Formula	Space group	Method	Computed difference between the direct and fundamental G0W0 band gaps without excitonic effects [eV]
Mo1 O8 Y2 Zr1	No. 82	G0W0 from r2SCAN	0.00
Mg2ScSbO6	R3	G0W0 from r2SCAN	0.09
F1 Ga1 O1	No. 62	G0W0 from r2SCAN	0.00
chalcopyrite lithium indium selenide	-	G0W0 from r2SCAN	0.00
Cd1 Cs1 Lu1 Te3	No. 63	G0W0 from r2SCAN	0.05
tribarium silicate (Ba3SiO5)	No. 140	G0W0 from r2SCAN	0.03
NaAgF4	I4/mcm	G0W0 from r2SCAN	0.07
Ba1 N4 O4 Si4 Sr1	No. 1	G0W0 from r2SCAN	0.00